DFT results

- Ba2LaAsO6 (Fm-3m): G0W0+BSE (remark: doubtful) binding energy of the first direct exciton 0.550 eV, n(589 nm) with excitonic effects 2.057
- CsHF2 (R-3m): HSE06+BSE binding energy of the first direct exciton 2.235 eV, photon energy of the first optically allowed exciton resonance 6.460 eV, n(589 nm) with excitonic effects 1.448
- w-BN: HSE06+BSE binding energy of the first direct exciton 0.585 eV, photon energy of the first optically allowed exciton resonance 9.454 eV, n(589 nm) with excitonic effects 2.194; vs measured: BN (hexagonal, P63/mmc): exciton binding energy 130 meV; BN (phase not stated): refractive index 2.117 (at 589 nm, cation coordination 4, mean if anisotropic)
- CsAuF6 (R-3), -3% biaxial strain parallel to (10-10): HSE06+BSE binding energy of the first direct exciton 4.267 eV
- KClF (I4/mmm): HSE06+BSE binding energy of the first direct exciton 3.532 eV, photon energy of the first optically allowed exciton resonance 3.699 eV
- NaAgF2 (P21/m): G0W0+BSE binding energy of the first direct exciton 1.312 eV, photon energy of the first optically allowed exciton resonance 3.169 eV, n(589 nm) with excitonic effects 1.666
- Ca3SeO6 (R-3): HSE06+BSE binding energy of the first direct exciton 1.667 eV, photon energy of the first optically allowed exciton resonance 4.211 eV, n(589 nm) with excitonic effects 1.952
- CsKH2I4 (I422), at a pressure of 0.5 GPa: HSE06+BSE binding energy of the first direct exciton 0.674 eV, photon energy of the first optically allowed exciton resonance 4.109 eV, n(589 nm) with excitonic effects 2.116
- Rb2AuI (Fm-3m): HSE06+BSE binding energy of the first direct exciton 0.724 eV, photon energy of the first optically allowed exciton resonance 2.608 eV, n(589 nm) with excitonic effects 2.529
- tetragonal perovskite SrHfO3: HSE06+BSE binding energy of the first direct exciton 0.560 eV, n(589 nm) with excitonic effects 2.133
- CsAcSeTe (R3m): HSE06+BSE binding energy of the first direct exciton 0.392 eV, photon energy of the first optically allowed exciton resonance 2.622 eV
- Ca4Cl5F3 (Pm): HSE06+BSE binding energy of the first direct exciton 0.865 eV, photon energy of the first optically allowed exciton resonance 5.686 eV, n(589 nm) with excitonic effects 1.815